First-principles data

Calculations on triclinic C18H14O2S2 in P-1, No. 2 with r2SCAN+rVV10 yield an electron density of states mass of 3.7 m_e, an effective density of conduction states at 300 K of 1.8e+20 per cm³, a distance to the next conduction band of 0.53 eV, a hole mass of 2.5 m_e, a hole density of states mass of 3.7 m_e and an effective density of valence states at 300 K of 1.8e+20 per cm³.